Calculated properties

crystal  symmetry  case  theory  remark  base-10 logarithm of the number of vacancies per host atom needed to bind half of the argon atoms at 100 °C  base-10 logarithm of the number of vacancies per host atom needed to bind half of the argon atoms at 400 °C  base-10 logarithm of the number of vacancies per host atom needed to bind half of the argon atoms at 800 °C
AuAl₂  Fm-3m, #225  argon trapped by the gold vacancy  RPBE on rescaled r2SCAN geometries  not checked against measurements  -27.9  -16.2  -10.5
TaN  P-62m, #189  argon trapped by the nitrogen vacancy  r2SCAN meta-GGA  not checked against measurements; the small cell strains the interstitial, raising its energy  -29.7  -16.8  -10.8
Ti₂AlC  P6₃/mmc, #194  argon trapped by the titanium vacancy  RPBE on rescaled r2SCAN geometries  not checked against measurements; the lone vacancy reconstructs, with one Al atom moved from its own site to a site of Ti  -50.7  -28.6  -18.3
Ti2N  P42/mnm  Ar trapped at a vacancy of Ti  RPBE on rescaled r2SCAN geometries  not checked against measurements  -48.9  -27.2  -17.2